| Crystal | Space group | Theory | Reflectance at 450 nm [%] | Reflectance at 550 nm [%] | Reflectance at 633 nm [%] | Reflectance at 650 nm [%] |
|---|---|---|---|---|---|---|
| ZnGaSb2 | I-42d | r²SCAN+rVV10 | 29 | 23 | 13 | 15 |
| Ba2GaGe3 | Fmmm | r2SCAN | 40 | 42 | 34 | 33 |
| SrPd2Ga5 | Immm, orthorhombic | r2SCAN | 64 | 69 | 68 | 68 |
| SrAgIn2 | Cmcm, orthorhombic | r2SCAN | 60 | 59 | 58 | 58 |
| ErAu2 | I4/mmm, tetragonal | r2SCAN | 39 | 59 | 55 | 54 |
| La2CuGa3Al4 | P-4m2, tetragonal | r2SCAN | 57 | 58 | 60 | 60 |
| YPtGa4 | Cmcm | r2SCAN | 60 | 62 | 62 | 62 |
| Sc2TiInC | P4/mmm, tetragonal | r2SCAN | 53 | 53 | 49 | 49 |
| SrMg2In6 | Immm, orthorhombic | r2SCAN | 66 | 64 | 61 | 61 |
| V2W2Cr | C2/m, monoclinic | r2SCAN | 57 | 59 | 59 | 59 |
| Sr2Pt2Ga | C2/c, monoclinic | r2SCAN | 50 | 53 | 54 | 54 |
| Y2ScRhGa3Si2 | Amm2, orthorhombic | r2SCAN | 53 | 47 | 51 | 52 |
| Mg2Ga8Al | P4/mmm, tetragonal | r2SCAN | 85 | 84 | 85 | 85 |
| half-Heusler MgNiBi | F-43m | r2SCAN | 52 | 28 | 27 | 36 |
| Sc2NiAg | P4/mmm, tetragonal | r2SCAN | 37 | 40 | 37 | 38 |
| ScZr5 | Amm2 | r2SCAN | 61 | 62 | 61 | 61 |